Task: estimate the PBE0-D3(BJ)/SMD//B3LYP-D4 result for the NH3-assisted hydrolysis of the Si–Si bond in the silicon cluster model SiF3-SiH3 in aqueous solution (3 extra explicit H2O, [etchant] = 1 M, associative pathway) (remark: this method missed its lab check).
Answer: ΔG‡ at 25 °C (maximum rise in G from the reactants or any prior minimum) 72.9 kJ mol⁻¹ and log10 of the per-bond transition state theory rate in s⁻¹ at 25 °C in 1 M etchant 0.0

Task: estimate the PBEsol ΔSCF on r²SCAN+rVV10 geometries result for a Mo atom (bonded to 2 O and 2 Cl, and to 2 N of the surface) of intact adsorbed MoO2Cl2 on AlN(10-10) with one NH2 adsorbed at each top-layer Al site and one H at each top-layer N site (coverage = 1.08/nm2) (remark: not checked against measurements; less sure, as electrons probably drifted into a level that the hole pulls down; less sure for a transition metal in a compound).
Answer: Mo 3d5/2 core-level shift (CLS) referenced to Mo with 2 O and 2 Cl neighbors in the free MoO2Cl2 molecule -3.55 eV

Task: estimate the r2SCAN result for an O atom (bonded to 3 Ga; to 1 In and 3 Ga without the defect; 3.42 Å from the defect) at an O vacancy with two H 4.2 and 7.2 Å away (charge +2; as one H on metal and a hydroxyl; the missing O was bonded to 3 Ga; the metals nearest to the vacant site are Ga at 1.9 Å, Ga at 2.2 Å, Ga at 2.3 Å, Ga at 3.0 Å and Ga at 3.0 Å) in amorphous In-Ga oxide (In:Ga = 1:5) (remark: not checked against measurements; a learned potential made the glass; without the cell's charged background, about 0.2 eV higher per unit of positive charge; with the core hole its sign may differ).
Answer: initial-state O 1s core-level binding energy shift relative to the O average in the defect-free film 0.49 eV and defect-induced initial-state shift in the O 1s binding energy of the same atom 0.05 eV

Q: What does LAK ΔSCF on r²SCAN geometries give for an O atom (of a hydroxyl; neighbours Zn at 1.97 Å (which has 4 O), Zn at 2.06 Å (4 O), Ga at 2.10 Å (5 O); H at 0.984 Å; 0.98 Å from the defect) at interstitial H (charge +1; as a hydroxyl; nearest metals Zn at 2.3 Å, Zn at 2.5 Å, Ga at 2.7 Å, Ga at 3.0 Å and In at 3.0 Å) in a-InGaZnO4 cooled at a rate of 270 × 10¹² K/s (remark: a learned potential made the glass; without the cell's charged background, about 0.2 eV higher per unit of positive charge)?
A: The O 1s chemical shift in binding energy, referenced to the average of all O sites in the defect-free film is 1.59 eV.

Q: What does optB88-vdW//rev-vdW-DF2 give for the reaction Ru(dmbd)* → Ru(CH3C(CH)C(CH2)CH3)* + H* on Al/Ru-terminated RuAl(110) (dmbd: 2,3-dimethylbutadiene) (remark: this method puts whole depositions too far uphill)?
A: The reaction energy with each species adsorbed separately is -0.01 eV.

Q: What does r²SCAN on HSE06 geometries give for In_Hf in HfO2 [Pca21] (charge +1, spin 1, about C1 symmetry, nucleus: Hf with 7 O at 2.03 to 2.18 Å, 3.16 Å from the atom with the most spin) (remark: a lower, rearranged state exists; the electron may be partly the host's own)?
A: The spin-up minus spin-down electron count in the atom's Voronoi cell is -0.021 electrons.

Task: estimate the HSE06 (partly with r²SCAN force constants) + T-matrix and Boltzmann transport result for P_N in beta-Si3N4 (6h N site, q = -2, P off-site, no free-carrier scattering, 1×10²⁰ cm⁻³) (remark: the same calculation in r2SCAN missed its lab check on dopants that give free carriers; the defect's scattering is probably a little low; this method makes the pure crystal's conductivity far too high).
Answer: average phonon-defect scattering rate at 2 THz due to force-constant changes only 0.69 ns⁻¹, average phonon-defect scattering rate at 3 THz due to force-constant changes only 6.9 ns⁻¹, average phonon-defect scattering rate at 4 THz due to force-constant changes only 19 ns⁻¹, average phonon-defect scattering rate at 6 THz due to force-constant changes only 190 ns⁻¹, average phonon-defect scattering rate at 8 THz due to force-constant changes only 210 ns⁻¹ and average phonon-defect scattering rate at 12 THz due to force-constant changes only 190 ns⁻¹

Q: What does r2SCAN give for S on C's site next to Ti on Si's site in 4H-SiC [P63mc] (4H polytype, charge +2, C3v symmetry, atom: the defect's S, with 3 Si and 1 Ti as neighbours)?
A: The highest local vibrational mode (LVM) frequency with only this atom allowed to move is 403 cm-1, the ν̃_E (intermediate-stiffness axis, all other atoms fixed) is 400 cm-1 and the single-atom vibrational frequency in the softest direction with all other atoms frozen is 370 cm-1.